Computed values

[LDA] TaPtSe2Te2 (P-3m1), neutral Se-on-Pt antisite, 24-atom cell: density of states N(E) averaged over approximately EF ± 0.4 eV = 0.403 states/eV per atom